First-principles data

Task: estimate the r2SCAN+rVV10 result for the band of the Si-O stretch of OH bonded to Si (mixed with the bend of OH bonded to Si; motion of the slab's own bonds; the higher in wavenumber of 2 such; one mode per cell) at the reacting site before the step O-H* + Hf(NEtMe)4 → O-Hf(NEtMe)3* + HNEtMe on amorphous SiO2 with 4.1 OH per nm² (1.5 nm² cell) (remark: not checked against measurements; one small patch, and a learned potential made the glass).
Answer: IR intensity per cell from the dynamic dipole normal to the surface 1.9 km/mol

Q: What does rev-vdW-DF2 give for the band of the bend of CH bonded to two C (the 6th highest in wavenumber of 7 such; one mode per cell) at the reacting site after the step Si-H* + CoCp2 → Si-C5H5* + CoH(C5H5) on Si(100)-(2×1), with one H on each dimer atom (1.2 nm² cell) (remark: not checked against measurements; the product may have lower forms)?
A: The IR intensity per cell from the dynamic dipole normal to the surface is 41 km/mol.

Q: What does rev-vdW-DF2 give for the band of the symmetric N-C stretch of CH3 bonded to N (mixed with the bend of OH bonded to two Al; rock of CH3 bonded to N; one mode per cell) at the reacting site before the step O-H* + O-SiMe2(NMe2)* → (O)2SiMe2* + HNMe2 (earlier: SiMe2(NMe2)2 binds at O-H and loses NMe2 as HNMe2) on hydroxylated (0001) surface of α-Al$_{2}$O$_{3}$ at a bridging OH coverage of 15.3 nm⁻² (cell area 1.4 nm²) (remark: not checked against measurements)?
A: The IR intensity per cell from the dynamic dipole normal to the surface is 22 km/mol.